Calculated properties

At the DFT-PBEsol level, scheelite-type scandium vanadate(001) surface (d_slab = 13.2 Å) shows an ionization energy of 7.74 eV.
According to DFT-PBEsol, AgNi2GaF8(100) surface (Cmmm) (d_slab = 10.0 Å) has an ionization energy of 6.21 eV.